crystal; space group; system; method; remark; result
Cu (copper); Fm-3m, cubic; ledge along [001] on the (110)-oriented surface, unreconstructed, monatomic height; LDA on rescaled PBEsol geometries; the same calculation in r2SCAN+rVV10 missed its lab check; isolated-step energy per unit length (extrapolated from terrace widths of 3.8 to 13.9 Å) 48.2 meV/Å
bare Si(100) p(2×2) surface with tilted dimers; -; Si atom (bonded to 2 C and 2 Cl) of intact adsorbed SiMe2Cl2, at a coverage of 0.85/nm²; r2SCAN on r2SCAN+rVV10 geometries; at best metastable, as a reacted form is lower; Bader atomic charge q(Si) in the electronic ground state 2.81 e
ring-opening step cyclo[C(CHC)CCHCHCH]* -> CCHCHCHCCHC* on the Rh(211) surface; -; -; harmonic transition-state theory on RPBE//rev-vdW-DF2; -; "200 °C forward rate constant, log10(k/s⁻¹) 3.5; 300 °C forward rate constant, log10(k/s⁻¹) 5.2; 400 °C forward rate constant, log10(k/s⁻¹) 6.4; decadic logarithm of the backward rate coefficient in s⁻¹ at 300 °C 2.4"
Y,Ce-codoped polar orthorhombic (Pca2_1) ZrO2 with Y on 6.25% and Ce on 3.12% of the cation sites and compensating vacancies on 1.56% of the O sites; -; zero external stress, random alloy modelled by one Zr29Y2CeO63 SQS; r2SCAN; not checked against measurements; calculated E_gap (counting any defect levels) 2.03 eV